| formula | symmetry | case | theory | result |
|---|---|---|---|---|
| zirconium monogermanide (ZrGe) | F-43m, cubic | - | PET-OMAD-S (machine-learned potential) | ΔH$_{f}$ 0.29 eV atom⁻¹ |
| HfPd$_{2}$In | P4/mmm, tetragonal | - | SCAN | V/N 17.3 Å³ per atom |
| Sc$_{5}$PdAl$_{4}$ | P4/mmm, tetragonal | - | r²SCAN | Hill-averaged shear modulus G$_{H}$ 39.98 GPa; E$_{Hill}$ 104.1 GPa; elastic stiffness constant C$_{11}$ 105.9 GPa; elastic stiffness constant C$_{12}$ 84.50 GPa; elastic stiffness constant C$_{13}$ 74.59 GPa; elastic stiffness constant C$_{33}$ 109.9 GPa |
| Ti$_{4}$CoAu$_{8}$Al$_{3}$ | P4/mmm, tetragonal | at 8 GPa | r2SCAN+rVV10 | total magnetic moment per atom 0.36 μB/atom |